Computed values

| Crystal | Space group | System | Theory | Energy relative to the unstrained cell [meV/atom] | Mean in-plane stress, positive in tension [GPa] |
|---|---|---|---|---|---|
| ordered Sn0.625Si0.375 | P1 | (001) in-plane biaxial strain of -2.4% | SevenNet-0 (machine-learned potential) | 5.735 | -1.355 |